Within DFT-PBEsol, H diffusion along the coincidence-site-lattice interface between Rh(111) and Ta-terminated WC-structured TaN(0001) (16:13 surface unit cells, twist angle 13.9°, in-plane strain in TaN of 1.5% and 1.5%) (remark: the same calculation in r2SCAN missed its lab check; an idealized interface) is found to have a segregation energy from its most stable site in bulk Rh (negative if bound) of -0.33 eV.
Within DD-PBE0 + transition-state theory with r²SCAN prefactors, a-In-Sn-O (In:Sn = 5:1) containing an H_i defect (sample #4, 155 atoms) (remark: a learned potential made the glass; the activation energy is too high, to judge by measurements on In-Ga-Zn oxides) is found to have a log10 of the defect's diffusivity in cm²/s (charge +1, at 100 °C) of -21.0, a log10 of the defect's diffusivity in cm²/s (charge +1, at 200 °C) of -16.9, a log10 of the defect's diffusivity in cm²/s (charge +1, at 300 °C) of -14.2 and a log10 of the defect's diffusivity in cm²/s (charge +1, at 400 °C) of -12.3.